A random alloy of CuTiCoS4 (space group Fd-3m) was studied in r²SCAN, where its volume per atom equals 16.4 Å3/atom. Within RPA+ on r2SCAN's orbitals, Al hopping between interstitial positions in anatase titania (q = +3) (remark: this method missed its lab check) is found to have a three-dimensional diffusion barrier of 1.07 eV. A (10-10) slab of hexagonal Sc₂Ni₃Si (space group P6₃/mmc) (Sc₂Ni-terminated, with 2 Ni beneath) was studied in r²SCAN, where its E_vac − EF equals 3.65 eV. A substitutional K impurity at the Ba site in orthorhombic Ba₄Ti₃O₁₀ (space group Fmm2) (growth environment most conducive to this defect, lattice site 8c (0, 0.2, 0.0)) was studied in r2SCAN with HSE06 band edges, where its formation energy in the +1 charge state with the Fermi level at the valence band maximum equals 1.22 eV and its formation energy in the -1 charge state with the Fermi level at the valence band maximum equals 1.83 eV. A substitutional Li impurity at the Sr site in orthorhombic SrY₂S₄ (space group Cmcm) was studied in DD-RSH-CAM, where its (+1/-1) charge transition level above the VBM equals 1.18 eV and its (+1/-1) charge transition level below the CBM equals 1.55 eV. Within r2SCAN with HSE06 band edges, a substitutional Nb impurity at the Hf site in orthorhombic Er₂HfS₅ (space group Pnma) (remark: 4f levels left out) is found to have a (+1/0) charge transition level above the VBM of 1.29 eV and a (+1/0) charge transition level below the CBM of 0.79 eV. Within r²SCAN, a neutral Rb monovacancy in rhombohedral RbLaO₂ (space group R-3m) (rubidium-rich environment) is found to have an unrelaxed formation energy E_f of 3.68 eV and a ΔM_tot of 0.9 Bohr magnetons. Interstitial Cr in tetragonal PbTiO3 (space group P4mm) was studied in r2SCAN with HSE06 band edges (remark: further charges may be stable), where its number of unpaired electrons in the +6 charge state equals 2, its number of unpaired electrons in the +4 charge state equals 2, its number of unpaired electrons in the +3 charge state equals 3, its number of unpaired electrons in the +2 charge state equals 4 and its number of unpaired electrons in the 0 charge state equals 2.